When the (100) surface of SrPdCuGe2 (I-4m2) (8.6 Å film) is calculated with BEEF-vdW, the calculated band gap is 0.00 eV.
When a (11-20)-oriented ZrLa2CaO6 surface (R-3, rhombohedral) (11.9 Å thick) is calculated with HSE06 hybrid DFT, the surface energy σ is 0.93 J/m2.
We ran HISS on a (11-20)-oriented Nb2Ta2CN surface (P3m1, trigonal) (7.8 Å thick) and found that its work function φ is 3.34 eV.
We ran DFT (PBEsol) on the (110) surface of Ge3Se4 (C2/m) (3.6 Å film) (remark: doubtful) and found that its DOS near E_F (about ±0.2 eV) is 0.449 states/eV per atom.
When a neutral vacancy on the Bi sublattice in BiSnTi4N2 (P-6m2, hexagonal) (supercell of 32 atoms) is calculated with HSE06 hybrid DFT, the DOS near E_F (about ±0.4 eV) is 0.459 states/eV per atom.
When a neutral vacancy on the Ga sublattice (site 2 of 6) in Ga8N7P (Cm, monoclinic) (32-site supercell, all Δμ = 0 relative to the elemental phases) is calculated with DFT (PBEsol) (remark: doubtful), the defect formation enthalpy ΔH_f is 3.67 eV.
When Zn substituting for Al in Sc2AlN (P63/mmc) (1 in 8) is calculated with DFT-LDA (remark: doubtful: it includes the strain energy of another functional's geometry), the ΔE_sub is 0.60 eV.
When HgCd3Se2S2 (Amm2, orthorhombic) is calculated with DFT (PBEsol), the formation enthalpy is -0.48 eV/atom.
We ran DFT-LDA on Ti2MoC3 (Pnma) (remark: doubtful: it includes the strain energy of another functional's geometry) and found that its formation enthalpy is -0.66 eV/atom.
When a neutral vacancy on the Al sublattice (next to 10 Al and 2 Cr) in Al7Cr (Fm-3m, cubic) (in the aluminum-rich limit, using a cell of 32 atoms) is calculated with mBEEF (remark: doubtful), the defect formation enthalpy ΔH_f is 0.99 eV.
When a Mn-on-Pt substitution in Pt3NaO4 (Pm-3n, cubic) (1 out of 12) is calculated with r2SCAN meta-GGA, the ΔE_sub is -3.03 eV.
When a (100)-oriented AgLaSrSe3 surface (P21/m, monoclinic) (15.3 Å thick) is calculated with DFT (PBEsol), the IP is 5.25 eV.